According to PBEsol, Rb3Cu8Se6 (C2/m) (relaxed using the r2SCAN functional, b the shortest axis and a the longest) has a resistivity scaling figure of merit ρλ (constant-λ approximation, from orientation-averaged σ) of 53.8 ×10⁻¹⁶ Ω m².
At the LAK level, Hf3Si2 (P4/mbm) (after r2SCAN structural relaxation) shows a resistivity–mean free path product for transport along a, constant-λ approximation of 18.2 ×10⁻¹⁶ Ω m², a ρλ along the c axis at constant λ of 12.6 ×10⁻¹⁶ Ω m² and a resistivity scaling figure of merit ρλ (constant-λ approximation, from orientation-averaged σ) of 15.9 ×10⁻¹⁶ Ω m².
According to r2SCAN + spin-orbit coupling, KNb4O6 (P4/mmm) (after r2SCAN structural relaxation) has a resistivity–mean free path product for transport along a, constant-λ approximation of 20.3 ×10⁻¹⁶ Ω m², a ρλ along the c axis at constant λ of 19.7 ×10⁻¹⁶ Ω m² and a resistivity scaling figure of merit ρλ (constant-λ approximation, from orientation-averaged σ) of 20.1 ×10⁻¹⁶ Ω m².
At the r2SCAN level, LaZnSn (P6_3/mmc) (after r2SCAN structural relaxation) shows a resistivity–mean free path product for transport along a, constant-λ approximation of 74.9 ×10⁻¹⁶ Ω m², a ρλ along the c axis at constant λ of 123 ×10⁻¹⁶ Ω m² and a resistivity scaling figure of merit ρλ (constant-λ approximation, from orientation-averaged σ) of 86.1 ×10⁻¹⁶ Ω m².
According to PBEsol, LuCd2 (P6/mmm) (remark: not checked against measurements; the phonons aren't converged; the lattice has imaginary phonons at 295 K in one or more functionals) has a resistivity–mean free path product for transport along a, constant-λ approximation of 13.4 ×10⁻¹⁶ Ω m², a ρλ along the c axis at constant λ of 7.29 ×10⁻¹⁶ Ω m² and a (ρ₀λ)_avg, average over transport directions, constant mean free path of 10.5 ×10⁻¹⁶ Ω m².
At the LAK level, LaGa2 (P6/mmm) (after r2SCAN structural relaxation) (remark: the lattice has imaginary phonons at 295 K in one or more functionals) shows a resistivity–mean free path product for transport along a, constant-λ approximation of 16.5 ×10⁻¹⁶ Ω m², a ρλ along the c axis at constant λ of 22.9 ×10⁻¹⁶ Ω m² and a resistivity scaling figure of merit ρλ (constant-λ approximation, from orientation-averaged σ) of 18.2 ×10⁻¹⁶ Ω m².
At the r2SCAN level, Cu3Au-type ScIr3 (after r2SCAN structural relaxation) shows a resistivity–mean free path product, constant-λ approximation of 6.28 ×10⁻¹⁶ Ω m².
At the HSE06 level, hcp cadmium (P6_3/mmc) (after r2SCAN structural relaxation) shows a resistivity–mean free path product for transport along a, constant-λ approximation of 12.4 ×10⁻¹⁶ Ω m², a ρλ along the c axis at constant λ of 12.1 ×10⁻¹⁶ Ω m² and a resistivity scaling figure of merit ρλ (constant-λ approximation, from orientation-averaged σ) of 12.3 ×10⁻¹⁶ Ω m².
At the LAK level, LuPt2Si (Pnma) (DFT structure at the r2SCAN level, a axis longest and c shortest) shows a resistivity–mean free path product for transport along a, constant-λ approximation of 36.0 ×10⁻¹⁶ Ω m², a product of bulk resistivity and electron mean free path for current along b, with constant mean free path of 18.8 ×10⁻¹⁶ Ω m², a ρλ along the c axis at constant λ of 18.1 ×10⁻¹⁶ Ω m² and a resistivity scaling figure of merit ρλ (constant-λ approximation, from orientation-averaged σ) of 22.0 ×10⁻¹⁶ Ω m².
At the LAK level, ZrNbP (Pnma) (structure optimized with r2SCAN, axes chosen so that c > a > b) shows a resistivity–mean free path product for transport along a, constant-λ approximation of 18.2 ×10⁻¹⁶ Ω m², a product of bulk resistivity and electron mean free path for current along b, with constant mean free path of 24.0 ×10⁻¹⁶ Ω m², a ρλ along the c axis at constant λ of 19.1 ×10⁻¹⁶ Ω m² and a resistivity scaling figure of merit ρλ (constant-λ approximation, from orientation-averaged σ) of 20.2 ×10⁻¹⁶ Ω m².
At the LAK level, Ni3Sn (Pmmn) (in the setting with a < b) (remark: not checked against measurements) shows a resistivity–mean free path product for transport along a, constant-λ approximation of 8.91 ×10⁻¹⁶ Ω m², a product of bulk resistivity and electron mean free path for current along b, with constant mean free path of 12.8 ×10⁻¹⁶ Ω m², a ρλ along the c axis at constant λ of 9.76 ×10⁻¹⁶ Ω m² and a (ρ₀λ)_avg, average over transport directions, constant mean free path of 10.2 ×10⁻¹⁶ Ω m².
At the LAK level, CsCl-type YMg (after r2SCAN structural relaxation) shows a resistivity–mean free path product, constant-λ approximation of 12.5 ×10⁻¹⁶ Ω m².
According to r2SCAN, NaAuIn2 (Cmcm) (r2SCAN-optimized geometry with lattice parameters a < c < b) has a resistivity–mean free path product for transport along a, constant-λ approximation of 15.7 ×10⁻¹⁶ Ω m², a product of bulk resistivity and electron mean free path for current along b, with constant mean free path of 26.8 ×10⁻¹⁶ Ω m², a ρλ along the c axis at constant λ of 15.4 ×10⁻¹⁶ Ω m² and a resistivity scaling figure of merit ρλ (constant-λ approximation, from orientation-averaged σ) of 18.1 ×10⁻¹⁶ Ω m².
At the LAK level, CrB-type zirconium monosilicide (at the r2SCAN equilibrium geometry, lattice constants ordered c < a < b) shows a resistivity–mean free path product for transport along a, constant-λ approximation of 26.1 ×10⁻¹⁶ Ω m², a product of bulk resistivity and electron mean free path for current along b, with constant mean free path of 23.8 ×10⁻¹⁶ Ω m², a ρλ along the c axis at constant λ of 20.8 ×10⁻¹⁶ Ω m² and a resistivity scaling figure of merit ρλ (constant-λ approximation, from orientation-averaged σ) of 23.4 ×10⁻¹⁶ Ω m².
At the HSE06 level, Sc3MgRu2 (P4/mmm) (remark: not checked against measurements) shows a resistivity–mean free path product for transport along a, constant-λ approximation of 13.0 ×10⁻¹⁶ Ω m², a ρλ along the c axis at constant λ of 11.5 ×10⁻¹⁶ Ω m² and a (ρ₀λ)_avg, average over transport directions, constant mean free path of 12.5 ×10⁻¹⁶ Ω m².
At the LAK level, epsilon-zirconium dihydride (I4/mmm) (after r2SCAN structural relaxation) shows a resistivity–mean free path product for transport along a, constant-λ approximation of 19.6 ×10⁻¹⁶ Ω m², a ρλ along the c axis at constant λ of 18.3 ×10⁻¹⁶ Ω m² and a resistivity scaling figure of merit ρλ (constant-λ approximation, from orientation-averaged σ) of 19.1 ×10⁻¹⁶ Ω m².
According to r2SCAN + spin-orbit coupling, MoSi2-type Ti2Pd (after r2SCAN structural relaxation) has a resistivity–mean free path product for transport along a, constant-λ approximation of 10.1 ×10⁻¹⁶ Ω m², a ρλ along the c axis at constant λ of 14.3 ×10⁻¹⁶ Ω m² and a resistivity scaling figure of merit ρλ (constant-λ approximation, from orientation-averaged σ) of 11.2 ×10⁻¹⁶ Ω m².
According to HSE06, YCoIn5 (P4/mmm) (r2SCAN structure) has a resistivity–mean free path product for transport along a, constant-λ approximation of 16.2 ×10⁻¹⁶ Ω m², a ρλ along the c axis at constant λ of 28.3 ×10⁻¹⁶ Ω m² and a resistivity scaling figure of merit ρλ (constant-λ approximation, from orientation-averaged σ) of 18.9 ×10⁻¹⁶ Ω m².
According to HSE06, Ca (Im-3m) (r2SCAN structure) (remark: the lattice has imaginary phonons at 295 K in one or more functionals) has a resistivity–mean free path product, constant-λ approximation of 10.4 ×10⁻¹⁶ Ω m².
According to r2SCAN + spin-orbit coupling, LuPd2Si (Pnma) (DFT structure at the r2SCAN level, a axis longest and c shortest) has a resistivity–mean free path product for transport along a, constant-λ approximation of 36.1 ×10⁻¹⁶ Ω m², a product of bulk resistivity and electron mean free path for current along b, with constant mean free path of 19.1 ×10⁻¹⁶ Ω m², a ρλ along the c axis at constant λ of 45.5 ×10⁻¹⁶ Ω m² and a resistivity scaling figure of merit ρλ (constant-λ approximation, from orientation-averaged σ) of 29.4 ×10⁻¹⁶ Ω m².
At the PBEsol level, Sc2RuSi2 (C2/m) (r2SCAN structure, axes b < c < a) shows a resistivity scaling figure of merit ρλ (constant-λ approximation, from orientation-averaged σ) of 26.7 ×10⁻¹⁶ Ω m².
At the r2SCAN + spin-orbit coupling level, LaCu4P3 (P4/nmm) (after r2SCAN structural relaxation) shows a resistivity–mean free path product for transport along a, constant-λ approximation of 31.3 ×10⁻¹⁶ Ω m², a ρλ along the c axis at constant λ of 39.3 ×10⁻¹⁶ Ω m² and a resistivity scaling figure of merit ρλ (constant-λ approximation, from orientation-averaged σ) of 33.6 ×10⁻¹⁶ Ω m².
According to r2SCAN + spin-orbit coupling, theta-tantalum nitride (remark: not checked against measurements) has a resistivity–mean free path product for transport along a, constant-λ approximation of 620 ×10⁻¹⁶ Ω m², a ρλ along the c axis at constant λ of 820 ×10⁻¹⁶ Ω m² and a (ρ₀λ)_avg, average over transport directions, constant mean free path of 675 ×10⁻¹⁶ Ω m².
At the HSE06 level, D022-TiGa3 (remark: not checked against measurements) shows a resistivity–mean free path product for transport along a, constant-λ approximation of 14.1 ×10⁻¹⁶ Ω m², a ρλ along the c axis at constant λ of 15.2 ×10⁻¹⁶ Ω m² and a (ρ₀λ)_avg, average over transport directions, constant mean free path of 14.4 ×10⁻¹⁶ Ω m².